Simulation summary

crystal & case & functional & remark & result \\
\hline
thermal ALD of NiAl on Al/Ni-terminated NiAl(110) from Ni(iPr-dad)2, then Al(N(CH3)2)3, then H2 & doses: 10 Pa for 2 s then 100 Pa for 10 s then 100 Pa for 10 s, with 5 s purges, iPr-dad: 1,4-diisopropyl-1,4-diazabutadiene & a mean-field microkinetic model on RPBE//rev-vdW-DF2 (worse than guessing on published processes) & this model missed its lab check; the model has no sink for the precursor's carbon, so any that stays limits growth; no growth of NiAl; that may be false, as this functional puts deposition too far uphill & net Al growth per cycle (100 °C) 0.00 atoms/nm²; net Ni growth per cycle (100 °C) 0.00 atoms/nm²; net Al growth per cycle (200 °C) 0.00 atoms/nm²; net Ni growth per cycle (200 °C) 0.00 atoms/nm²; net Al growth per cycle (400 °C) 0.00 atoms/nm²; net Ni growth per cycle (400 °C) 0.00 atoms/nm² \\
freestanding (001)-oriented monoclinic HfO$_{2}$ (P21/c) thin film with a thickness of 6 cation layers & 2×1 cell, bare, doped with 2 N for O and 1 O vacancy per 53 Å² cell, dopants in the outermost cation layer & r2SCAN on r2SCAN+rVV10 geometries & not checked against measurements & solution energy (taking up NH3 and giving off H2O) 2.697 eV per N; change on doping in the vacuum-level step (face near the dopants minus far face) -0.08 eV \\
amorphous 1:2:1 indium-gallium-zinc oxide & H atom (neighbours Zn at 1.69 Å (which has 4 O); nearest O at 2.30 and 2.34 Å) with the most spin in its sphere at interstitial H (charge 0; as H on metal; nearest metals Zn at 1.7 Å, Zn at 2.6 Å, Ga at 2.9 Å, Ga at 3.2 Å and Zn at 3.3 Å) & r2SCAN & a learned potential made the glass; the structure isn't a minimum in HSE06; this form is never the stable one in HSE06 & net s spin on the atom (in its PAW sphere) 0.247 electrons \\
gas-phase dissociation Se(SiMe3)2 → Se(SiMe3) + SiMe3 & - & PBE0-D3(BJ)//ωB97X-D3(BJ) & not checked against measurements & bond dissociation energy at 0 K 3.50 eV \\
zircon-type ZrSiO$_{4}$ & Gd substitutional on Si (GdSi) & r2SCAN & - & Bader charge of the Gd atom (defect charge +3) 2.10 e; Bader charge of the Gd atom (defect charge +2) 2.12 e; Bader charge of the Gd atom (defect charge -1) 2.13 e \\
a-Si$_{3}$N$_{4}$ slab terminated by NH$_{2}$ (4.3 nm⁻²) and NH (4.3 nm⁻²) & (cyclopentadienyl)trimethoxohafnium adsorbed, 1.16 nm² supercell, gas pressure 10 Pa & transition-state theory on HSE06-D3(BJ)//r2SCAN+rVV10 & not checked against measurements; one patch of a glass that a learned potential made; the slab has a lower form & log10 of the equilibrium fractional coverage by the intact molecule, ignoring reactions (250 °C) -6.7 \\
MoCl$_{5}$(ads) → MoCl$_{4}$(ads) + Cl(ads) on Mo(110) at an O precoverage of 6.2 nm⁻² & in-plane cell area 1.12 nm² & r2SCAN+rVV10//rev-vdW-DF2 & the same calculation in rev-vdW-DF2 missed its lab check on clean surfaces' barriers; the layer rearranges into a higher form than its reference, and a lower one may exist; it may split as it lands; the saddle has no imaginary mode on a rigid slab & activation barrier from the adsorbed reactant 0.06 eV \\
disordered RuO$_{2}$ on Ru(0001) with an OH density of 3.8 nm⁻² (ruthenium native-oxide model) & MoCl5 adsorbed on a full inhibitor layer of acetic acid (bound by AcOH + OH* → C2H3O2* + H2O; 3.8 per nm²), 1.57 nm² supercell, gas pressure 10 Pa & transition-state theory on r2SCAN+rVV10 & not checked against measurements; its electronic state is in doubt; one patch of a glass that a learned potential made; with estimated vibrations & log10 of the equilibrium fractional coverage by the intact molecule, ignoring reactions (400 °C) -4.0 \\